Computed values

BEEF-vdW predicts that the (100) surface of Ba2Ag3Se2S2 in I4/mmm (7.1 Å film) has a work function Φ of 4.82 eV.

HSE predicts that Sn_V in LiVN₂ in #122 (1 out of 10) (remark: doubtful: the k-mesh, or the interpolation on it, may be too coarse) has a theoretical maximum gap around the Fermi energy of 2.294 eV and a theoretical E_gap (HOMO-LUMO) of 0.111 eV.

HSE gives Mo_Ga (site 2 of 2) in CaGa₄O₇ in #15 (1 out of 16) a theoretical maximum gap around the Fermi energy of 3.099 eV, a theoretical E_gap (HOMO-LUMO) of 0.899 eV and a M_tot per cell of 1 μB.

rev-vdW-DF2 gives As_Se (site 3 of 3) in Sb₂Se₃ (diantimony triselenide) in #11 (1 out of 24) (remark: doubtful: it includes the strain energy of another functional's geometry) a substitution energy of 1.40 eV.

DFT-LDA predicts that Sn substituting for Si in Cu2HgSiS4 in Pmn21 (1 in 4) has a theoretical maximum gap around the Fermi energy of 0.237 eV and a theoretical E_gap (HOMO-LUMO) of 0.237 eV.

vdW-DF predicts that the (0001) surface plane of Sr₃MnN₃ in #176 (5.2 Å thick layer) has a density of electronic states g(E) within roughly 0.2 eV on either side of the Fermi level of 0.599 states/eV per atom, a spin polarisation of the electronic states near the Fermi level of 68.01 % and a largest atomic spin magnetic moment of 0.560 μB.

rev-vdW-DF2 predicts that the (010) surface of La2PdIn2 in C2/m (4.0 Å film) has a specific surface energy of 1.02 J m⁻².

SCAN+rVV10 predicts that Te substituting for Se (next to 1 In and 3 Sn) in In3Sn3Se8 in R-3m (1 in 16) has a density of electronic states g(E) within roughly 0.4 eV on either side of the Fermi level of 0.373 states/eV per atom.